Computed values

At the GGA-PBE level, Pd2PtTiSi4 (#6) (+6.75% shear deformation between [010] and [001]) shows a density of states within about 0.2 eV of the Fermi level of 0.527 states/eV per atom, an energy relative to the unstrained cell of 13.62 meV/atom and a shear stress of 4.217 GPa. According to r2SCAN+rVV10, MnPTe3 (#148) has a density of states within about 0.2 eV of the Fermi level of 0.752 states/eV per atom, a spin polarisation near the Fermi level of -14.41 % and a largest spin moment on one atom of 3.441 μB. At the GGA-PBE level, NiAs-type nickel(II) telluride (#194) shows a density of states within about 0.2 eV of the Fermi level of 0.636 states/eV per atom and a mean Fermi velocity of 4.723 10⁵ m/s. According to GGA-PBEsol, a 2D sheet of NiCoO4 (-1% uniaxial strain along the shortest lattice vector) has a density of states within about 0.2 eV of the Fermi level of 0.431 states/eV per atom, a spin polarisation near the Fermi level of -93.99 %, a largest spin moment on one atom of 0.716 μB, an energy relative to the unstrained cell of 1.024 meV/atom and a uniaxial stress, positive in tension of -1.432 N/m. According to WC, LaGa6 (Pm-3m) (remark: doubtful: differences from other cells or methods may come from unequal k-meshes, smearings or other settings) has a density of states within about 0.2 eV of the Fermi level of 0.848 states/eV per atom. According to PBE+rVV10L, MoTiN2 (#194) has a density of states within about 0.2 eV of the Fermi level of 0.393 states/eV per atom. At the r²SCAN level, In (Pm-3m) shows a density of states within about 0.2 eV of the Fermi level of 0.522 states/eV per atom, a mean Fermi velocity of 13.76 10⁵ m/s, an elastic constant C11 of 86.02 GPa, an elastic constant C12 of 15.78 GPa and an elastic constant C44 of -5.37 GPa. At the GGA-PBEsol level, Pt2Ni2GeSi3 (Pm) (+1.6% biaxial strain in the (100) plane) shows a density of states within about 0.2 eV of the Fermi level of 0.361 states/eV per atom and a mean in-plane stress, positive in tension of 3.305 GPa. At the DFT-LDA level, Sn2Cu (#139) shows a density of states within about 0.2 eV of the Fermi level of 0.386 states/eV per atom and a mean Fermi velocity of 10.04 10⁵ m/s. At the r²SCAN level, NbTi3HfN5 (#160) (+1% equibiaxial strain in (0001)) shows a density of states within about 0.2 eV of the Fermi level of 0.415 states/eV per atom. According to WC, NiAs-type BiRh (P63/mmc) has a density of states within about 0.2 eV of the Fermi level of 0.664 states/eV per atom and a mean Fermi velocity of 5.940 10⁵ m/s. At the rev-vdW-DF2 level, Pb4C3Ge (#160) shows a density of states within about 0.2 eV of the Fermi level of 0.225 states/eV per atom.